Simulation summary

crystal  space group  system  theory  remark  formation energy [eV]
V₆WO₁₂  R3̄, No. 148  neutral tungsten on the vanadium site (W_{V}), 38-atom simulation cell, with respect to the elemental phases  HSE06  doubtful: it includes the strain energy of another functional's geometry  3.1
TaMo₃Se₆Te₂  P1, No. 1  neutral selenium vacancy defect (Vac_{Se}) (site 5 of 6), 24-atom simulation cell, with respect to the elemental phases  SevenNet-l3i5 (machine-learned potential)  doubtful: it includes the strain energy of another functional's geometry  2.6
Ba2CuN2  I4/mmm  neutral O interstitial, 25-atom cell, from the pure elements  LDA  doubtful: it includes the strain energy of another functional's geometry  -2.4
HfPtTe4  P-3m1  neutral Te vacancy (next to 3 Hf), 24-atom cell, from the pure elements  r²SCAN+rVV10  -  3.5
ordered GaP₀.₂₅As₀.₇₅  P3m1, No. 156  neutral arsenic vacancy defect (Vac_{As}) (site 2 of 6), 48-atom simulation cell, with respect to the elemental phases  HSE06  doubtful: it includes the strain energy of another functional's geometry  3.8
ordered Mg₀.₇₅Zn₀.₂₅Cu₂  Cm, No. 8  neutral copper vacancy defect (Vac_{Cu}) (site 2 of 6), 36-atom simulation cell, with respect to the elemental phases  GGA-PBEsol  -  1.2
Y₂PtNi₃Si₄  P4̄m2, No. 115  neutral yttrium vacancy defect (Vac_{Y}), 30-atom simulation cell, with respect to the elemental phases  SG4  doubtful: it includes the strain energy of another functional's geometry  5.2
Ba3Hf2VO9  P-3m1  neutral Hf interstitial, 30-atom cell, from the pure elements  LDA  doubtful: it includes the strain energy of another functional's geometry  4.4
Nb₁₄WMn  P4/mmm, No. 123  neutral niobium vacancy defect (Vac_{Nb}) (site 2 of 5), 32-atom simulation cell, with respect to the elemental phases  GGA-PBEsol  -  2.4
MgLaPd2Zn  I-4m2  neutral Mg-on-Zn antisite, 25-atom cell, from the pure elements  MACE-MPA-0 (machine-learned potential)  -  0.0
Ca₃Mg₂Ag  P4/mmm, No. 123  neutral magnesium on the silver site (Mg_{Ag}), 24-atom simulation cell, with respect to the elemental phases  PET-OMat-S (machine-learned potential)  -  0.6
NbWTi₂O₈  Cmm2, No. 35  neutral titanium vacancy defect (Vac_{Ti}) (site 1 of 2), 24-atom simulation cell, with respect to the elemental phases  GGA-PBEsol  -  3.5